Simulation summary

Al/H co-substituted tetragonal Hf0.5Zr0.5O2 of space group P42/nmc, with Al on 6.25% of cation sites and H on 3.12% of anion sites, no applied stress, one SQS realization with cell contents Hf15Zr15Al2O62H2 by HSE06 (remark: not checked against measurements; the tetragonal cell is distorted, and is tetragonal only on average) => min(apc, bpc, cpc) 5.064 angstrom, pseudocubic lattice parameter bpc, with apc ≤ bpc ≤ cpc 5.065 angstrom, largest of the three pseudocubic cell lengths 5.221 angstrom
P42/nmc tetragonal ZrO2, Al on 12.5% of cation sites, compensating O vacancies on 3.12% of O sites, εxx = εyy = -2% referred to the polar phase's (001) plane, this phase's own lowest-energy orientation, one SQS realization, Zr28Al4O62 by LDA (remark: not checked against measurements; the tetragonal cell is distorted, and is tetragonal only on average) => min(apc, bpc, cpc) 4.884 angstrom, pseudocubic lattice parameter bpc, with apc ≤ bpc ≤ cpc 5.066 angstrom, largest of the three pseudocubic cell lengths 5.129 angstrom
Hf0.5Zr0.5O2, orthorhombic Pbca, antipolar, V_O site fraction 1.56%, uncompensated, εxx = εyy = -2% referred to the polar phase's (111) plane, this phase's own lowest-energy orientation, one SQS realization, Hf16Zr16O63 by PBEsol (remark: not checked against measurements) => min(apc, bpc, cpc) 4.978 angstrom, pseudocubic lattice parameter bpc, with apc ≤ bpc ≤ cpc 5.014 angstrom, largest of the three pseudocubic cell lengths 5.194 angstrom
polar orthorhombic (Pca21) Hf0.5Zr0.5O2 with Zn on 3.12% of the cation sites and compensating vacancies on 1.56% of the O sites, clamped to the polar phase's (001) plane at -2% biaxial strain, in its own lowest orientation, one quasi-random Zr16Hf15ZnO63 cell by LDA (remark: not checked against measurements) => min(apc, bpc, cpc) 4.895 angstrom, pseudocubic lattice parameter bpc, with apc ≤ bpc ≤ cpc 5.086 angstrom, largest of the three pseudocubic cell lengths 5.213 angstrom